Compound	Symmetry	System	Theory	Result
GaBNP	Pmc21	uniaxially strained by -3.6% along [100], zero transverse strain	r²SCAN	strain-induced change in total energy 17.22 meV atom⁻¹; uniaxial stress σ (positive in tension) -13.17 GPa
HgZn3S2Se2	Pm	uniaxial strain ε = +2% along [100]	r²SCAN	strain-induced change in total energy 2.871 meV atom⁻¹; uniaxial stress σ (positive in tension) 2.035 GPa
Ga2Al5P4Sb3	R3m	under biaxial strain of +4.5% in the (11-20) plane, other dimensions fixed	r²SCAN	strain-induced change in total energy 47.42 meV atom⁻¹; mean in-plane stress σ∥ (positive = tensile) 6.346 GPa
rock-salt GaTe	-	uniaxial strain ε = -2% along [111]	PET-OMat-S (machine-learned potential)	strain-induced change in total energy 1.827 meV atom⁻¹; uniaxial stress σ (positive in tension) -1.081 GPa
zinc-blende GaSb	F-43m	applied [110]–[001] shear of +4.5%	vdW-DF-C09	strain-induced change in total energy 6.713 meV atom⁻¹; shear stress 1.662 GPa
InAlPSb	Pmm2	-3% biaxial strain in the (001) plane, other dimensions held	r²SCAN	strain-induced change in total energy 23.06 meV atom⁻¹; mean in-plane stress σ∥ (positive = tensile) -4.805 GPa
monoclinic ZnWO4	-	uniaxial strain ε = -1% along [010]	r2SCAN+SOC	strain-induced change in total energy 0.518 meV atom⁻¹; uniaxial stress σ (positive in tension) -1.537 GPa
Ta2Co3Cu	R-3m	applied [0001]–[1-100] shear of +2.25%	CHGNet 0.3.0 (machine-learned potential)	strain-induced change in total energy 0.837 meV atom⁻¹; shear stress 0.931 GPa
LaLuO3	Pnma	+1% biaxial strain in the (001) plane	r²SCAN	strain-induced change in total energy 2.265 meV atom⁻¹; mean in-plane stress σ∥ (positive = tensile) 2.446 GPa
W3MoS2Se6	P3m1	-0.75% biaxial strain in the (0001) plane	rVV10	strain-induced change in total energy 1.617 meV atom⁻¹; mean in-plane stress σ∥ (positive = tensile) -1.692 GPa
AgAlO2	Pna21	+1.2% shear strain between [001] and [010]	PET-OMAD-S+D3(BJ) (machine-learned potential)	strain-induced change in total energy 0.167 meV atom⁻¹; shear stress 0.350 GPa
M-type LuTaO4	-	-2.4% equibiaxial strain in (001)	r2SCAN+SOC	strain-induced change in total energy 12.14 meV atom⁻¹; mean in-plane stress σ∥ (positive = tensile) -7.126 GPa